Simulation summary

r2SCAN+rVV10 predicts that polar o-Hf₀.₅Zr₀.₅O₂ co-doped on the cation sublattice with Al (3.12%) and P (3.12%) (no applied stress, one SQS realization with cell contents Hf₁₅Zr₁₅AlPO₆₄) has a mean Born effective charge on Al atoms of 3.46 e, a mean Born effective charge on Hf atoms of 5.22 e, a mean Born effective charge on Zr atoms of 5.27 e, a mean Born effective charge on P atoms of 4.07 e and a mean Born effective charge on O atoms of -2.58 e.

r2SCAN+rVV10 gives aluminum and gadolinium co-doped monoclinic Hf₀.₅Zr₀.₅O₂ (P21/c) on 3.12% and 3.12% of cation sites respectively, with 1.56% of O sites vacant for charge compensation (no applied stress, one SQS realization with cell contents Hf₁₅Zr₁₅AlGdO₆₃) a mean Born effective charge on Al atoms of 3.35 e, a mean Born effective charge on Hf atoms of 5.14 e, a mean Born effective charge on Zr atoms of 5.22 e, a mean Born effective charge on Gd atoms of 3.99 e and a mean Born effective charge on O atoms of -2.58 e.